PBEsol on HSE06 geometries gives Tc on Zr's site in monoclinic ZrO2 (P21/c) (charge -3, spin 1, about C1 symmetry, nucleus: Tc with 4 O at 1.98 to 2.13 Å and 2 Zr at 2.71 to 2.75 Å, part of the defect and with the most spin) (remark: not checked against measurements; this charge is never the stable one; the ground state is unsure) a quadrupole coupling eQVzz/h of ⁹⁹Tc of -23.8 MHz.